ωB97X-D3(BJ) gives the gas-phase protolysis ReF6 + CH3OH → Re(CH3O)F5 + HF an activation entropy at 298 K and 1 bar (from separated reactants, doublet path) of -167.0 J/(mol K) and a zero-point contribution to the activation enthalpy (from separated reactants, doublet path) of 2.8 kJ/mol.

r2SCAN-D4/SMD//B3LYP-D4 predicts that the aqueous cleavage of the Si-Si bond of SiH2(SiH3)-SiH3 (a cluster model of silicon) by OH⁻ (no further explicit waters, etchant at 1 mol/L, associative path) (remark: this method missed its lab check; with so few waters the barrier may be far off) has a Gibbs energy barrier at 25 °C (largest rise from the reactants or any minimum reached first) of 25.9 kJ/mol and a log10 of the Eyring rate per bond in s⁻¹ (25 °C, 1 mol/L of etchant) of 8.3.